First-principles data

cubic HfCrFeAl (F-43m), substitutional Os impurity at the Fe site (OsFe), substitution level 1/8 | MS-PBEl (remark: doubtful: it includes the strain energy of another functional's geometry) | substitution energy -0.6 eV